Computed values

CaLa2Zn2 (space group #63)
functional: r²SCAN
D(EF): 1.05 per eV per atom